Simulation summary

Ta4CrW3N4 in I4mm, (001) biaxial strain, ε∥ = +3%, ε⊥ = 0 by HSE06 → calculated Eg 0.00 eV
SrTlO6I in P312, uniaxial strain ∥ [1-100]: -2% by HSE06 → calculated Eg 3.41 eV
Rb4AuI2Cl in P-1 by PBEsol (remark: doubtful) → electron effective mass m* 0.81 m0
Ag2SnSe3 in Cmc2_1, -3% equibiaxial strain in (001) by PET-OMAD-S (machine-learned potential) → mean atomic volume 26.1 Å^3/atom
Sr2Cu2Al in R-3m, +1.2% equibiaxial strain in (0001) by r2SCAN → near-Fermi-level density of states (DOS, window half-width ≈ 0.2 eV) 0.649 states/eV per atom, ΔE vs. the undeformed cell 3.010 meV/atom, half-trace of the in-plane stress tensor (compression negative) 1.338 GPa
Mn2Ti3AlS8 in R-3m by r2SCAN+rVV10 → near-Fermi-level density of states (DOS, window half-width ≈ 0.4 eV) 0.422 states/eV per atom, spin polarization around the Fermi energy -87.75 %, largest atomic spin magnetic moment 4.189 Bohr magnetons
BeCN2 in I-42d by r2SCAN → mean atomic volume 9.4 Å^3/atom
α-tantalum hemicarbide in P-3m1 by PBEsol → near-Fermi-level density of states (DOS, window half-width ≈ 0.2 eV) 0.236 states/eV per atom, mean Fermi velocity ⟨vF⟩ 4.480 10⁵ m/s, VRH shear modulus G 149.2 GPa, Young's modulus E in the Hill approximation 378.6 GPa, C11 495.9 GPa, C12 169.4 GPa
Ir4Zn3Sn in I4/mmm by LDA → C33 353.1 GPa, C44 121.6 GPa, Hill-averaged Poisson ratio 0.325, longitudinal wave velocity of the polycrystalline aggregate 4.843 km s⁻¹, S-wave velocity of the polycrystalline material 2.467 km s⁻¹, ΘD (elastic) 342.4 K
YGe2 in I4_1/amd, -1% equibiaxial strain in (001) by LDA → mean atomic volume 20.1 Å^3/atom
BaSeP2O8 in C2/m by HSE06 → calculated Eg 4.40 eV
SO2 in Aea2, at 1 GPa by PBEsol+D3 → harmonic average of the effective mass of holes over crystal directions 1.496 m0